DFT results

Calculations on an H interstitial defect near the Al2O3–GaN(0001) interface (interface 1: Ga-face GaN(0001)/Al2O3, 2.5 Å into GaN, coordination: 1 N (q = +1), 2 Ga (q = -1)) with HSE06 (remark: one site in one model; this method missed its lab check) yield an isotropic H-1 hyperfine coupling of the atom with the most spin (charge state 0) of 1181.0 MHz. With HSE06, we obtain for hydrogen interstitial near the heterointerface of an amorphous HfO2 film on amorphous InGaZn4O7 (distance to interface 1 = 3.4 Å, in a-InGaZn4O7, CN(O) = 1 at q = +1, CN(Zn) = 2 at q = -1) (remark: one site in one model; a charge may be bound only by the small cell; this method missed its lab check) an isotropic H-1 hyperfine coupling of the atom with the most spin (charge state 0) of 1074.9 MHz. Calculations on interstitial-type H defect near the interface of an orthorhombic Hf0.5Zr0.5O2(100) layer on non-crystalline Al2O3 (distance to interface 2 = 2.5 Å, in a-Al2O3, CN(O) = 1 at q = +1, CN(Al) = 2 at q = -1) with HSE06 (remark: one site in one model; this method missed its lab check) yield an isotropic H-1 hyperfine coupling of the atom with the most spin (charge state 0) of 1114.8 MHz. With HSE06, we obtain for interstitial H near the interface of nitrided SiO2 on 4H-SiC(11-20) (6.8 Å into the 4H-SiC from interface 2, bonded to 1 C at charge +1, bonded to 4 Si at charge -1) (remark: one site in one model; this method missed its lab check) an isotropic H-1 hyperfine coupling of the atom with the most spin (charge state 0) of 1062.7 MHz. With HSE06, we obtain for hydrogen interstitial near the heterointerface of an amorphous HfO2 film on amorphous In3GaZn2O8 (amorphous In3GaZn2O8 layer, 3.0 Å away from interface 1, bonded to 1 oxygen atom(s) when the charge is +1 and 2 when it is -1) (remark: one site in one model; this method missed its lab check) an isotropic H-1 hyperfine coupling of the atom with the most spin (charge state 0) of 1351.1 MHz. With HSE06, we obtain for interstitial H near the SiO2/Si0.75Ge0.25(001) interface, with Si0.75Ge0.25 strained to match Si (distance to interface 1 = 5.4 Å, in a-SiO2, CN(O) = 1 at q = +1, CN(Si) = 1 at q = -1) (remark: one site in one model; this method missed its lab check) an isotropic H-1 hyperfine coupling of the atom with the most spin (charge state 0) of 1455.5 MHz. Calculations on H_i at the SiO2/GaN interface for both polarities of GaN (4.8 Å into GaN from interface 2, N face (000-1) of GaN against SiO2, bonded to 1 N at charge +1 and to 3 Ga at charge -1) with HSE06 (remark: one site in one model; this method missed its lab check) yield an isotropic H-1 hyperfine coupling of the atom with the most spin (charge state 0) of 1163.4 MHz. With HSE06, we obtain for hydrogen interstitial near the heterointerface of an amorphous SiO2 film on amorphous InGaZnO4 (amorphous InGaZnO4 layer, 0.6 Å away from interface 2, bonded to 1 oxygen atom(s) when the charge is +1 and 1 when it is -1) (remark: one site in one model; this method missed its lab check) an isotropic H-1 hyperfine coupling of the atom with the most spin (charge state 0) of 1245.4 MHz.